SevenNet-0 (machine-learned potential) gives Cu₂LuO₂SScSe [Imm2] (remark: doubtful: the cell and its end members may not have kept one structure) a mixing energy relative to LuScCu₂O₂Se₂ and LuScCu₂O₂S₂ in the P4mm structure of 1.693 meV/atom.